Simulation summary

Compound; Symmetry; Case; Functional; Remark; Result
amorphous InGaZnO_x (In/Ga/Zn molar ratio 3/2/1); -; "In atom (with a share of the trapped electrons; neighbours O at 2.21, 2.25, 2.33 and 2.35 Å; nearest metal Ga at 3.17 Å; 1.75 Å from the defect) at an O vacancy (charge 0; the missing O was bonded to 2 In and 1 Ga; nearest metals In at 1.8 Å, In at 2.3 Å, Ga at 2.6 Å, Ga at 3.0 Å and Ga at 3.3 Å)"; r²SCAN; "not checked against measurements; a learned potential made the glass; it may ionize in a larger cell; with the core hole its sign may differ"; "initial-state In 1s core-level binding energy shift relative to the In average in the defect-free film -0.01 eV; In 1s binding energy shift without final-state effects, relative to the same atom in the absence of the defect -0.09 eV"
wurtzite AlN (0001) slab model (space group P63mc, 10 cation layers, no substrate); -; no adsorbates; LDA on r²SCAN+rVV10 geometries; "not checked against measurements; unsure, as the film's gap is nearly or fully closed in r2SCAN+rVV10"; vacuum level of the positively polarized surface relative to the negatively polarized surface -2.38 eV
RuSi (ruthenium monosilicide); Pm3̄m, no. 221; (100)-oriented surface, outer planes as cut: Si/Ru/Si/Ru at depths of 0.0/1.5/2.9/4.4 Å; r²SCAN+rVV10//rev-vdW-DF2; not checked against measurements; workfunction 5.51 eV
wurtzite GaN; P63mc; Rh on Ga's site, charge +2, no free-carrier scattering, 1e20 defects/cm³; PBEsol (partly with r²SCAN force constants) + T-matrix and Boltzmann transport; "the same calculation in r2SCAN missed its lab check on dopants that give free carriers; the defect's scattering is probably a little low; from a small supercell, whose images affect the defect strongly"; "in-plane (⊥ c) lattice thermal conductivity at room temperature 125 W/mK; lattice thermal conductivity along the c axis at room temperature 116 W/mK"
V–Mn pair (neutral atoms, isolated); -; state: lowest found, energy reference: free atoms; scalar-relativistic PBE0; not checked against measurements; "pair interaction energy at an interatomic distance of 0.2 Å 10692.6 eV; pair interaction energy at an interatomic distance of 0.25 Å 6553.7 eV; pair interaction energy at an interatomic distance of 0.3 Å 4190.7 eV; pair interaction energy at an interatomic distance of 0.35 Å 2809.0 eV; pair interaction energy at an interatomic distance of 0.4 Å 1972.0 eV; pair interaction energy at an interatomic distance of 0.45 Å 1437.8 eV"
clean Si₀.₅Ge₀.₅(100)-p(2×2) with buckled dimers; -; C atom (bonded to 3 H and C) of intact adsorbed acetic acid, adsorbate coverage of 0.82 per nm²; r²SCAN on r²SCAN+rVV10 geometries; one random arrangement of the alloy; C Bader charge (ground state) 0.01 e
hydroxylated monoclinic ZrO₂(1̄11) with 4.5 bridging OH nm⁻²; -; "MoO2Cl2 adsorbed on a full inhibitor layer of (dimethylamino)trimethylsilane (bound by SiMe3(NMe2) + H* → SiC3H9* + C2H7N; 3.0 per nm²), less one molecule per cell,, 1.33 nm² surface unit cell"; transition-state theory on ωB97M-V//r²SCAN+rVV10; "not checked against measurements; with estimated vibrations"; "Arrhenius desorption activation energy of the intact molecule at 400 °C 1.87 eV; common logarithm of k_des in s⁻¹ for the molecularly adsorbed species leaving intact at 250 °C 0.6; common logarithm of k_des in s⁻¹ for the molecularly adsorbed species leaving intact at 400 °C 4.6; common logarithm of k_des in s⁻¹ for the molecularly adsorbed species leaving intact at 550 °C 7.2"
polar AbA BcB configuration of parallel bilayer MoSe₂; -; -4% equibiaxial strain, bottom-up stacking notation, uppercase anions; rev-vdW-DF2 with spin-orbit coupling; not checked against measurements; "E_v(K) vs. top-surface vacuum level -5.281 eV; layer 1 character of the valence-band maximum (bottom layer = 1) 1 %; layer 2 character of the valence-band maximum (bottom layer = 1) 99 %; conduction band edge at a fraction 0.56 of the path from Γ to K with respect to the vacuum level above the slab -4.267 eV; contribution of layer 1 from the bottom to the conduction band minimum 55 %; contribution of layer 2 from the bottom to the conduction band minimum 45 %"
gaseous RhCl(CO)3; -; name: tricarbonylchlororhodium; binary-encounter-Bethe (BEB) theory on Hartree-Fock orbitals with an ωB97M-V threshold; "not checked against measurements; Hartree-Fock's electronic state may differ from DFT's"; "total electron ionization (EI) cross-section maximum 15.4 Å²; incident electron energy at maximum ionization cross section 88 eV"
gas-phase reaction PCl3 + HF → PFCl2 + HCl; -; -; transition-state theory on ωB97M-V//PBE0-D3(BJ); "not checked against measurements; the barrier from the reactants' complex may be much higher"; "log10 k_eff (s⁻¹) per molecule at 100 Pa co-reactant pressure and 200 °C -12.1; log10 k_eff (s⁻¹) per molecule at 100 Pa co-reactant pressure and 300 °C -9.4; log10 k_eff (s⁻¹) per molecule at 100 Pa co-reactant pressure and 400 °C -7.4"
amorphous ZrO2 between Pt(111) electrodes; -; mean line of the regular Pt atoms inside the electrode in a stack; PBEsol on r²SCAN geometries; one small model of the interface; site-to-site standard deviation of the initial-state Pt 4f binding energy shift 0.04 eV
amorphous MoO₃ with 4.1 OH/nm² (model of the native oxide on Mo); -; reaction pyridine → C5H4N* + H* (by C-H scission), 1.46 nm² surface unit cell; r²SCAN+rVV10; "a structure isn't fully relaxed; one patch of a glass that a learned potential made; other bonds change too"; "r(H–O) for the bond formed, product structure 0.97 Å; r(C–O) for the bond formed, product structure 1.32 Å"
isolated slab with 6 metal-atom layers built from bulk P42/nmc HfO₂ in the (001) orientation; -; indices referred to a 3.6 × 3.6 × 5.2 Å cell, 1 O adsorbed as peroxide per 25 Å² surface cell on each side; r²SCAN on r²SCAN+rVV10 geometries; not checked against measurements; polymorph energy of the bulk from which the slab was cut, measured from the monoclinic (P21/c) bulk 147.5 meV per cation
clean tungsten (110) surface; -; "reaction HfCl4 → HfCl3* + Cl* at a full inhibitor layer of butanal (bound by butanal → C4H7O* + ½ H2; 4.0 per nm²), less one molecule per cell,, 1.48 nm² surface unit cell"; r²SCAN+rVV10; -; "net Bader charge of the reacting W atom at the TS 0.09 e; net Bader charge of the reacting Hf atom at the TS 2.23 e; net Bader charge of the reacting Cl atom at the TS -0.66 e"
organosilicate glass (SiCOH) with 25% of its bridges as Si-CH₂-Si (Si₃₂C₁₆O₄₈H₃₂ model); -; reaction Si-C + H2 → Si-H + H-C of one molecule with one Si-C bond, attack at the Si of one SiO2C2 unit, 1.88 Å bond taken as typical, leaving C attached to 2 H and 2 Si at 107°, 108° and 118° to this bond; transition-state theory on r²SCAN+rVV10; "not checked against measurements; the glass is a bond-switching model; other bonds change too; no tunnelling or back reaction"; pre-exponential factor including the ZPE term at 900 °C (log10 of the value in s⁻¹) 9.3
the gas-phase ion-pair formation e⁻ + ZnMePh → ZnPh⁺ + CH3⁻ + e⁻; -; -; PBE0-D3(BJ)//ωB97X-D3(BJ); not checked against measurements; thermochemical onset at 0 K 10.22 eV
pristine TiN(100); -; reaction BuSH → SH* + C4H9* (BuSH = butanethiol), 1.16 nm² surface unit cell; rev-vdW-DF2//r²SCAN+rVV10; not checked against measurements; reaction energy from the separated reactants to the adsorbed products -1.20 eV
transition state for MoCl₅ + Si(NH₂)(OSiH₃)₃ → Mo(NH₂)Cl₄ + SiCl(OSiH₃)₃ in the gas phase; -; "doublet path; second reactant: a molecular model of an amino group on oxide; surface modeled: silicon oxynitride"; ωB97X-D3(BJ); -; "magnitude of ν_imag 248 cm-1; net Hirshfeld charge on the first reactant moiety 0.04 e; summed atomic spin populations Σρ_spin of the reactant 1 fragment 1.01"
the gas-phase dissociative ionization e⁻ + InEt2Cl → InEt2 + Cl⁺ + 2 e⁻; -; -; ωB97M-V//ωB97X-D3(BJ); not checked against measurements; thermochemical onset at 0 K 17.37 eV
MoO(NH₂)Cl₄* decomposition to MoO(NH)Cl₄* + H* over Mo/N-terminated β-Mo₂N(001); -; -; harmonic transition-state theory on optB88-vdW//rev-vdW-DF2; the same calculation in rev-vdW-DF2 missed its lab check on barriers; "base-10 logarithm of the forward reaction rate constant in s⁻¹ at 200 °C 2.0; base-10 logarithm of the forward reaction rate constant in s⁻¹ at 300 °C 3.9; base-10 logarithm of the forward reaction rate constant in s⁻¹ at 400 °C 5.3; log10 of the site-normalized backward rate constant in s⁻¹ at unit coverages, 300 °C 3.8"
Mo4 cluster on defective freestanding 1L-MoS₂, with 1 of every 16 top-face S atoms missing; -; -; r²SCAN+rVV10; "this method missed its lab check; reactions weren't searched for, so a lower one may exist"; energy difference E(surface bonds broken) − E(lowest intact form) -2.52 eV
ScBe₅; P6/mmm, no. 191; r2SCAN lattice parameters and atomic positions; r²SCAN + Boltzmann transport with a constant mean free path; this method missed its lab check; "normal Hall coefficient at 295 K (low field along a, negative for n-type conduction) 2.36 ×10⁻¹⁰ m³/C; ordinary Hall resistivity per unit field ρ_H/B at 295 K for weak B along c (negative for electron-like conduction) 0.187 ×10⁻¹⁰ m³/C; ordinary Hall coefficient R_0 in the weak-field limit at 295 K, averaged over directions (negative for electron-like carriers) 1.64 ×10⁻¹⁰ m³/C"
NiZnSb; F4̄3m, no. 216; -; r²SCAN; not checked against measurements; "open-sheet share of the Fermi surface area 90 %; contribution of closed hole sheets to the total Fermi surface area 10 %"
bare Mo(110); -; "reaction Mo(C6H6)2 → C12H11Mo* + H* (by C-H scission) at a full inhibitor layer of acetylacetone (enol) (bound by Hacac → C5H7O2* + ½ H2; 3.3 per nm²), 1.54 nm² cell, gas at 10 Pa"; transition-state theory on r²SCAN+rVV10; "not checked against measurements; a spectator ligand has slipped on or left its metal; with estimated vibrations"; "log10(A / s⁻¹) for the reaction from the adsorbed state at 250 °C 11.8; log10 of the first-order rate constant for reaction of the adsorbed species, in s⁻¹, at 250 °C -16.4"
the aqueous cleavage of the Si-Ge bond of Si(GeH3)(OH)2-GeH3 (a cluster model of SiGe) by HF with HCl; -; 3 further explicit waters, etchant at 1 mol/L, its parts already together, associative path; r²SCAN-D4/SMD//B3LYP-D4; "this method missed its lab check; in ωB97M-V/SMD it lies below a neighboring minimum, so is no barrier from that side"; Gibbs free energy of TS3 (2 H transfers) relative to the separated reactants at 25 °C 42.7 kJ/mol
H penetration TS at Al₃Ti(110) (Al-terminated); -; between the most stable absorbed states of H at depths ≤ 2.15 Å and 2.15–4.3 Å, at 1.4 atoms/nm²; rev-vdW-DF2; -; "maximal displacement magnitude among host atoms 0.29 Å; E_strain(host) 0.15 eV"
Sc(MeCp) adsorbed on Al/Sc-terminated Al3Sc(111); -; -; optB88-vdW//rev-vdW-DF2; the same calculation in rev-vdW-DF2 missed its lab check; E_form (ref. Sc(s), CH₄(g), H₂(g)) 3.92 eV
bare Ru(0001); -; "band of the rock of CH3 bonded to N (mixed with the antisymmetric N-C stretch of CH3 bonded to N; the 3rd highest in wavenumber of 4 such; 2 modes per cell) at the reacting site after the step Hf(NMe2)4 → Hf(NMe2)3* + NMe2*, 1.0 nm² cell"; PBEsol; "not checked against measurements; the product may have lower forms"; surface-normal component of the infrared intensity per cell 0.0 km/mol
NiAl (nickel monoaluminide); Pm3̄m, no. 221; solute W atoms, chemical-potential range limited by precipitation of the pure elements or by vacancies forming spontaneously, without other compounds as competing phases; RPBE on r²SCAN geometries; "the same calculation in r2SCAN missed its lab check; this route is in doubt"; "Ni-rich equilibrium activation enthalpy of diffusion via V_Ni, with its most stable site as the zero of energy 4.98 eV; Q (V_Ni mechanism, equilibrium, Al-rich, from the most stable site) 2.43 eV"
H-covered 4H-SiC(000-1) with bilayer steps; -; reaction AlCH3(g) + H* → AlH(CH3)* (insertion in a surface bond) at a surface Si atom at a step's edge, 2.62 nm² cell; ωB97M-V//r²SCAN+rVV10 with a CCSD(T) cluster correction; not checked against measurements; "ΔE_ads before reaction (negative if bound) -0.42 eV; energy of reaction, from isolated reactants to product -1.12 eV"
hexagonal YPdAl; -; r2SCAN lattice parameters and atomic positions; PBEsol + Boltzmann transport with a constant relaxation time; "the same calculation in r2SCAN missed its lab check on Hall coefficients for a constant mean free path; may not be converged; so anisotropic that a polycrystal's value can lie far from the mean"; "normal Hall coefficient at 295 K (low field along a, negative for n-type conduction) 2.30 ×10⁻¹⁰ m³/C; ordinary Hall resistivity per unit field ρ_H/B at 295 K for weak B along c (negative for electron-like conduction) 1.40 ×10⁻¹⁰ m³/C; ordinary Hall coefficient R_0 in the weak-field limit at 295 K, averaged over directions (negative for electron-like carriers) 2.00 ×10⁻¹⁰ m³/C"
α-PbO₂-structured TiO₂ with 2 Y replacing Ti and 1 vacant O site for every 16 formula units; -; most stable configuration found, fully relaxed cell, P1 symmetry; r²SCAN+rVV10; "not checked against measurements; the α-PbO2-type cell is partly reconstructed; the α-PbO2-type cell's phonons weren't tested"; "shortest lattice parameter 4.698 Å; median of the lattice constants a, b and c 4.993 Å; longest unit-cell edge 5.410 Å; cell volume per formula unit 31.66 Å³; maximum atomic displacement from ideal positions 0.99 Å"